DFT results

r2SCAN gives an O atom (bonded to 3 Ga; 3.00 Å from the defect) at an O vacancy (charge +2; the missing O was bonded to 1 In and 3 Ga; nearest metals In at 2.0 Å, Ga at 2.2 Å, Ga at 2.4 Å, Ga at 2.8 Å and Ga at 3.3 Å) in a-InGaO (In:Ga = 1:5) (remark: not checked against measurements; a learned potential made the glass; includes a lasting rearrangement of the glass; without the cell's charged background, about 0.2 eV higher per unit of positive charge; with the core hole its sign may differ) an initial-state O 1s binding-energy shift (relative to its element's mean in the defect-free film) of 0.52 eV and an initial-state O 1s binding-energy shift (relative to the same atom without the defect) of 0.41 eV.